## nickel rhodium germanide (NiRhGe2) [Pmn21, No. 31], (101) face, slab: large
BEEF-vdW, on RPBE's structures results
C adsorption energy (BEEF-vdW): 2.87 eV
CH3 adsorption energy (BEEF-vdW): 0.19 eV
ΔE_C* − ΔE_CH3* (BEEF-vdW): 2.68 eV

## gallium titanium iridium oxide (Ga4TiIr5O20) [Cmmm, No. 65]
r²SCAN results
E_form: -1.47 eV/atom

## Ca8Ge15OsO40 [Pm, No. 6]
r²SCANh results
density: 5.39 g/cm³

## La2Pd4Ga3 intermetallic [Cmce, No. 64]
r²SCAN results
E_form: -0.85 eV/atom

## ScZr3C3Br2 [P2/m, No. 10], anion: C
r²SCAN results
hydrolysis energy (forming CH4): -3.14 eV per H₂O

## LiCu5Pt6O12 [P2/m]
r²SCAN results
magnetization M: 0.01 μB per atom

## ScGa2AlO6 [Pna21]
PBE0, of the electrons alone, at long wavelengths results
optical refractive index: 1.876
optical anisotropy Δn: 0.006

## Nb11RuSi24 [C222]
r²SCAN results
volume: 14.4 Å³/atom

## strontium yttrium copper fluoride (Sr3Y8CuF32) [P1, No. 1]
r²SCAN0 results
calculated energy gap: 6.67 eV

## HfZrTi6N8 [Fm-3m], (100) surface
r²SCAN results
surface energy σ: 1.48 J/m2

## Ca2AlSbO6 [R-3, No. 148]
r²SCAN results
hydrogenic acceptor binding energy: 152.56 meV
acceptor Bohr radius: 2.5 angstrom
hydrogenic donor binding energy: 22.44 meV
effective Bohr radius of a hydrogenic donor: 14.6 angstrom
total (electronic + ionic) dielectric constant ε0 for screening of a point charge: 22.2

## GaAlP12N22 [Pm]
r²SCAN+rVV10 results
shear modulus: 134 GPa
E: 322 GPa